First-principles data

Calculations on Ta10Ni2Rh3(211) (No. 58) (spin-restricted) with r2SCAN meta-GGA yield a specific surface energy of 2.85 J/m2.
Calculations on Sr20Ge11(110) (No. 38) with RPBE yield a carbon adsorption energy calculated with the RPBE functional of 2.94 eV.
Calculations on Mg24Zn4CrV3O32 (No. 139) with r²SCAN+U yield a calculated band gap of 0.86 eV.
Calculations on Tl2Mg2S3 (No. 166) with r2SCAN meta-GGA yield an ionisation energy of a hydrogen-like donor of 37.1 meV, an effective Bohr radius of a hydrogenic donor of 12.0 Å and a static dielectric constant for point-charge screening of 16.0.
With r2SCAN meta-GGA, we obtain for Ba2Al3O6 (I-43m) a bulk modulus K of 55 GPa.
With r²SCAN+rVV10, we obtain for RbMg2BiTe (No. 62) a bulk modulus K of 25 GPa.
Calculations on Ni13Pd5In6N4(101) (No. 123) (spin-restricted) with r2SCAN meta-GGA yield a specific surface energy of 1.42 J/m2.
With DFT (PBEsol), we obtain for TiW3 (No. 225) a heat of formation of -0.07 eV/atom.
With r2SCAN meta-GGA, we obtain for BaGa4O7(0001) (No. 176) a specific surface energy of 1.08 J/m2.
Calculations on the (021) surface of LaMg2Ru (Cmcm) with r2SCAN meta-GGA yield a specific surface energy of 0.82 J/m2.
With r²SCAN+rVV10, we obtain for PbSnP4N8 (Pc) a cell volume per atom of 12.9 A^3/atom.
With r2SCAN meta-GGA, we obtain for ThPd3 (No. 194) a bulk modulus K of 147 GPa.
With r2SCAN meta-GGA, we obtain for Ir3Sn2Bi2 (No. 164) a calculated band gap of 0.00 eV.
With a search for surface states (r²SCAN), we obtain for Ag4SnGe3P4H12I8Br4 (P1) (remark: a learned potential puts a cut that couldn't be used 0.07 J/m² lower) a calculated band gap narrowing due to unoccupied surface states of 0.14 eV.
Calculations on BaHf4N6(011) (No. 65) with r2SCAN meta-GGA yield a specific surface energy of 1.28 J/m2.
Calculations on YAl3C3 (No. 194) with r2SCAN meta-GGA yield a shear modulus μ of 146 GPa and a Young's modulus E of 340 GPa.